compound  case  method  remark  result
polar orthorhombic (Pca2_1) ZrO2, Ga on 6.25% of cation sites, Sc on 6.25% of cation sites, compensating O vacancies on 3.12% of O sites  fully relaxed, one Zr28Ga2Sc2O62 special quasirandom structure (SQS), single-domain, x_1 along the long axis and x_3 along P, with P referenced to fluorite  DFT-r2SCAN  not checked against measurements; the polar phase is strongly distorted; uncertain, as one strain is very soft; functionals disagree widely  piezoelectric constant d33 -1.7 pm/V
Pca2₁ ZrO2 with 6.25% Ta on cation sites and 3.12% N on anion sites  fully relaxed, one Zr30Ta2O62N2 special quasirandom structure (SQS), single-domain, x_1 along the long axis and x_3 along P, with P referenced to fluorite  DFT-r2SCAN  not checked against measurements  piezoelectric constant d33 -1.6 pm/V; piezoelectric constant d31 -5.1 pm/V; piezoelectric constant d32 -3.1 pm/V; piezoelectric constant d15 -4.8 pm/V; piezoelectric constant d24 9.2 pm/V; piezoelectric constant d33,f of a clamped film (along c) -3.87 pm/V
polar orthorhombic (Pca21) Hf0.75Zr0.25O2 with Ga on 6.25% of the cation sites and compensating vacancies on 1.56% of the O sites  fully relaxed, one Hf23Zr7Ga2O63 special quasirandom structure (SQS), single-domain, x_1 along the long axis and x_3 along P, with P referenced to fluorite  DFT (LDA)  not checked against measurements  piezoelectric constant d33 -2.0 pm/V; piezoelectric constant d31 -1.4 pm/V; piezoelectric constant d32 -2.4 pm/V; piezoelectric constant d15 -2.5 pm/V; piezoelectric constant d24 11.4 pm/V; piezoelectric constant d33,f of a clamped film (along c) -3.29 pm/V
Mg-Hf co-doped wurtzite Al0.67Sc0.33N with 2.08% Mg and 2.08% Hf on the cation sites  fully relaxed, single Al30Sc16HfMgN48 SQS, single domain  DFT (LDA)  the same calculation in r2SCAN+rVV10 missed its lab check  piezoelectric constant d33 39.6 pm/V; piezoelectric constant d31 -13.9 pm/V; piezoelectric constant d15 -2.4 pm/V; piezoelectric constant d33,f of a clamped film (along c) 17.11 pm/V
Li-Ti co-doped wurtzite GaN with 2.08% Li and 4.17% Ti on the cation sites  fully relaxed, single Ga45Ti2LiN48 SQS, single domain  DFT-PBEsol  the same calculation in r2SCAN+rVV10 missed its lab check  piezoelectric constant d33 3.1 pm/V; piezoelectric constant d31 -1.6 pm/V; piezoelectric constant d15 -3.1 pm/V; piezoelectric constant d33,f of a clamped film (along c) 2.26 pm/V
wurtzite Al0.67Sc0.33N with Ca on 2.08% of the cation sites and O on 2.08% of the anion sites  stress-free, one quasi-random Al31Sc16CaN47O cell, single domain  DFT-PBEsol  the same calculation in r2SCAN+rVV10 missed its lab check  piezoelectric constant d33 36.1 pm/V; piezoelectric constant d31 -12.7 pm/V; piezoelectric constant d15 -2.7 pm/V; piezoelectric constant d33,f of a clamped film (along c) 16.62 pm/V
wurtzite Al0.75Sc0.25N alloyed with In at 16.7% of the cation sites  fully relaxed, single Al28Sc12In8N48 SQS, single domain  DFT-r2SCAN  the same calculation in r2SCAN+rVV10 missed its lab check  piezoelectric constant d33 12.3 pm/V; piezoelectric constant d31 -4.9 pm/V; piezoelectric constant d15 -3.3 pm/V; piezoelectric constant d33,f of a clamped film (along c) 7.55 pm/V
wurtzite GaN alloyed with Y at 41.7% of the cation sites  fully relaxed, single Ga28Y20N48 SQS, single domain  DFT-PBEsol  the same calculation in r2SCAN+rVV10 missed its lab check  piezoelectric constant d33 26.6 pm/V; piezoelectric constant d31 -11.3 pm/V; piezoelectric constant d15 -6.4 pm/V; piezoelectric constant d33,f of a clamped film (along c) 11.87 pm/V
Na-B co-doped wurtzite ZnO with 4.17% Na and 4.17% B on the cation sites  fully relaxed, single Zn44Na2B2O48 SQS, single domain  DFT (LDA)  the same calculation in r2SCAN+rVV10 missed its lab check  piezoelectric constant d33 10.8 pm/V; piezoelectric constant d31 -5.5 pm/V; piezoelectric constant d15 -13.3 pm/V; piezoelectric constant d33,f of a clamped film (along c) 5.27 pm/V
polar orthorhombic (Pca2_1) ZrO2, Gd on 6.25% of cation sites, Sc on 6.25% of cation sites, compensating O vacancies on 3.12% of O sites  fully relaxed, one Zr28Gd2Sc2O62 special quasirandom structure (SQS), single-domain, x_1 along the long axis and x_3 along P, with P referenced to fluorite  DFT-PBEsol  not checked against measurements; a more distorted form of the stress-free polar phase is lower  piezoelectric constant d33 -2.0 pm/V; piezoelectric constant d31 1.0 pm/V; piezoelectric constant d32 -3.9 pm/V; piezoelectric constant d15 -0.2 pm/V; piezoelectric constant d24 11.7 pm/V; piezoelectric constant d33,f of a clamped film (along c) -3.05 pm/V
Ca-Zr co-doped wurtzite AlN with 25% Ca and 25% Zr on the cation sites  fully relaxed, single Al24Ca12Zr12N48 SQS, single domain  DFT-r2SCAN  the same calculation in r2SCAN+rVV10 missed its lab check  piezoelectric constant d33 35.5 pm/V; piezoelectric constant d31 -12.2 pm/V; piezoelectric constant d15 -3.7 pm/V; piezoelectric constant d33,f of a clamped film (along c) 18.27 pm/V
polar orthorhombic (Pca21) HfO2 with Lu on 12.5% of the cation sites and compensating vacancies on 3.12% of the O sites  fully relaxed, one Hf28Lu4O62 special quasirandom structure (SQS), single-domain, x_1 along the long axis and x_3 along P, with P referenced to fluorite  DFT-r2SCAN  not checked against measurements  piezoelectric constant d33 -0.6 pm/V; piezoelectric constant d31 0.0 pm/V; piezoelectric constant d32 -2.4 pm/V; piezoelectric constant d15 1.6 pm/V; piezoelectric constant d24 8.1 pm/V; piezoelectric constant d33,f of a clamped film (along c) -1.41 pm/V